First-principles data

crystal, space group, system, theory, remark, result
tetragonal Pt2CuAl, "P4/mmm, No. 123", -, r²SCAN, -, DOS within ~0.4 eV of E_F 0.204 states/eV per atom
trigonal SnZrNb2S8, "P3m1, No. 156", "substitutional Pb impurity at the Sn site, site fraction 1/4", HSE06+D3(BJ), -, DOS within ~0.4 eV of E_F 0.294 states/eV per atom
tetragonal AgIn2Ga9, "P4/mmm, No. 123", -, HISS, -, DOS within ~0.4 eV of E_F 0.320 states/eV per atom
trigonal Ta4Al2CN, "P-3m1, No. 164", "substitutional O impurity at the N site, site fraction 1/4", HSE12+SOC, -, DOS within ~0.4 eV of E_F 0.273 states/eV per atom
La5Ga2Sn, I4/mcm, -, r2SCAN+rVV10, -, DOS within ~0.4 eV of E_F 0.981 states/eV per atom
trigonal ordered WVS2.5Te1.5, "P3m1, No. 156", "substitutional Mo impurity at the W site (next to 6 Te), site fraction 1/6", mBEEF, -, DOS within ~0.4 eV of E_F 0.234 states/eV per atom; degree of spin polarisation around E_F 14.79 %; net μ_spin per cell 6.053 μB; max. atomic spin moment m_s 1.293 μB
B2 TiRu, Pm-3m, "W substituting for Ru, 1 in 16", HSE06, -, DOS within ~0.4 eV of E_F 0.195 states/eV per atom
Ga3NAsSb, Cm, "neutral N interstitial, 36-atom cell", HISS, -, DOS within ~0.4 eV of E_F 0.101 states/eV per atom
Hf3Ti2In3, P63/mcm, "neutral Hf-on-Ti antisite, 32-atom cell", GGA-PBEsol, -, DOS within ~0.4 eV of E_F 1.029 states/eV per atom
monoclinic ordered Zr0.5Ti0.5Se2, "P2/m, No. 10", "substitutional Bi impurity at the Se site (next to 2 Ti and 1 Zr), 12.5% Bi-doped", r2SCAN+D3(BJ), -, DOS within ~0.4 eV of E_F 0.387 states/eV per atom
tetragonal Mg12InSn3, "P4/mmm, No. 123", -, rMS-RPBEl, -, DOS within ~0.4 eV of E_F 0.351 states/eV per atom
cubic Cu6InO8, "Fm-3m, No. 225", "substitutional Cd impurity at the In site, site fraction 1/4", r2SCAN+rVV10, -, DOS within ~0.4 eV of E_F 0.434 states/eV per atom
triclinic Au3Ag7, "P-1, No. 2", "substitutional Ni impurity at the Au site (next to 10 Ag and 2 Au), site fraction 1/9", HSE06, -, DOS within ~0.4 eV of E_F 0.224 states/eV per atom
orthorhombic LaZnAl, "Imm2, No. 44", "neutral La monovacancy (site 1 of 2), 24-site supercell", r²SCAN, "doubtful: the average over energy may be far from the value at the Fermi level itself, and can even change the other way", DOS within ~0.4 eV of E_F 0.492 states/eV per atom
BaSrCd2Hg2, Imm2, -, HSE06, -, DOS within ~0.4 eV of E_F 0.600 states/eV per atom
hexagonal TaB2, -, "substitutional Ag impurity at the Ta site, site fraction 1/24", GGA-PBEsol, -, DOS within ~0.4 eV of E_F 0.305 states/eV per atom